Simulation summary

DFT (PBEsol) gives B2 rhodium aluminide (space group Pm-3m) (+1.5% biaxial strain in the (001) plane) a near-Fermi-level density of states (DOS, window half-width ≈ 0.2 eV) of 0.370 states/eV per atom, an average vF of 4.727 10⁵ m/s, a strain energy Es of 6.292 meV atom⁻¹ and a ⟨σ∥⟩ (tension positive) of 5.161 GPa.
DFT (PBEsol) predicts that IrLa2 (space group R-3m) has a near-Fermi-level density of states (DOS, window half-width ≈ 0.2 eV) of 1.009 states/eV per atom and an average vF of 3.980 10⁵ m/s.
DFT (r2SCAN) gives Co2HgRhSc4 (space group R-3m) a near-Fermi-level density of states (DOS, window half-width ≈ 0.2 eV) of 0.662 states/eV per atom, a spin polarization near the Fermi level of -10.35 % and a largest atomic spin magnetic moment of 1.615 μB.
DFT (LDA) predicts that Ag3IrPt4 (space group P3m1) has a near-Fermi-level density of states (DOS, window half-width ≈ 0.2 eV) of 1.218 states/eV per atom.
DFT (PBEsol) predicts that Ag2PtSr (space group Cmcm) (on the lattice of SrMg2Pt) has a near-Fermi-level density of states (DOS, window half-width ≈ 0.2 eV) of 0.350 states/eV per atom.
DFT (PBEsol) gives Pb3Si3Sn2 (space group Amm2) a near-Fermi-level density of states (DOS, window half-width ≈ 0.2 eV) of 0.153 states/eV per atom.
LDA (VWN) gives rhodium monoarsenide (space group P6_3/mmc) (on the lattice of CoAs) a near-Fermi-level density of states (DOS, window half-width ≈ 0.2 eV) of 0.437 states/eV per atom and an average vF of 7.467 10⁵ m/s.
HSEsol gives AlGeNi (space group F-43m) a near-Fermi-level density of states (DOS, window half-width ≈ 0.2 eV) of 0.257 states/eV per atom and an average vF of 11.69 10⁵ m/s.
DFT (PBEsol) predicts that AlCZr3 (space group Pm-3m) (+1% biaxial strain in the (001) plane, other dimensions held) has a near-Fermi-level density of states (DOS, window half-width ≈ 0.2 eV) of 0.456 states/eV per atom, a strain energy Es of 3.519 meV atom⁻¹ and a ⟨σ∥⟩ (tension positive) of 3.482 GPa.
hybrid DFT (HSE06) gives CoSbZr2 (space group P2_1/m) a near-Fermi-level density of states (DOS, window half-width ≈ 0.2 eV) of 0.482 states/eV per atom.
DFT (PBEsol) predicts that V2Ni3 (space group I4/mmm) has a near-Fermi-level density of states (DOS, window half-width ≈ 0.2 eV) of 1.002 states/eV per atom.
DFT (PBEsol) gives BFe6GaIn (space group P-6) (spins ferromagnetic) a near-Fermi-level density of states (DOS, window half-width ≈ 0.2 eV) of 0.753 states/eV per atom, a spin polarization near the Fermi level of -42.11 % and a largest atomic spin magnetic moment of 2.367 μB.